Calculated properties

palladium monosilicide (space group P2_13), (001) surface, t_film = 7.2 Å by DFT-PBEsol -> electron work function 4.7 eV
zirconium titanate (space group P2_1), (001) surface, t_film = 5.1 Å by vdW-DF-C09 (remark: doubtful: it includes the strain energy of another functional's geometry) -> surface energy 2.6 J/m²
In2GaAs3 (space group Cm), neutral gallium antisite on the arsenic site (Ga_As) (next to 2 Ga and 2 In), (001) biaxial strain ε = -1%, 30-atom cell, relative to the pure elements by DFT-PBE (remark: doubtful) -> defect formation energy 1.7 eV
Ti3Nb2N5 (space group C2/m), sulfur incorporated on the nitrogen sublattice (S_N) (site 3 of 3), 1-in-15 replacement by vdW-DF-cx -> electronic density of states near the Fermi level (within about 0.4 eV) 0.434 states/eV per atom
Cd3ZnS3Se (space group Pm), lithium incorporated on the zinc sublattice (Li_Zn), 1-in-4 replacement by DFT-PBEsol -> substitution energy E_sub 0.4 eV
CuZnAl4 (space group I422) by PET-MAD-S 1.6 (machine-learned potential) -> Hill shear modulus 41.31 GPa, Young's modulus E in the Hill approximation 109.3 GPa, stiffness matrix element C11 165.8 GPa, stiffness matrix element C12 75.52 GPa, stiffness matrix element C13 65.69 GPa, stiffness matrix element C33 182.9 GPa
α-quartz SiO2 (space group P3221), B substituting for Si, 1 in 9 by DFT-r2SCAN -> computed maximum gap around the Fermi energy 6.135 eV, computed E_LUMO − E_HOMO 0.089 eV; vs experimental value: undoped SiO2 (quartz, P3121): band gap 9.0 eV (approximate)
GeSe2 (space group I-42d), (110) surface, 15.0 Å film by LAK (remark: doubtful: it includes the strain energy of another functional's geometry) -> surface energy 0.5 J/m²
Hf2SSe2Te (space group Pm) by MACE-MPA-0 (machine-learned potential) (remark: doubtful: it includes the strain energy of another functional's geometry) -> ΔE_f -1.3 eV atom⁻¹
PdIr3Si4 (space group Pm) by DFT-PBEsol -> cell volume per atom 14 Å^3/atom
ZnSiCS (space group R3m) by HSE06@PBE -> computed VBM–CBM gap 1.9 eV
MnP-type tungsten monophosphide (space group Pnma) by rSCAN (remark: doubtful: it includes the strain energy of another functional's geometry) -> ΔE_f -0.4 eV atom⁻¹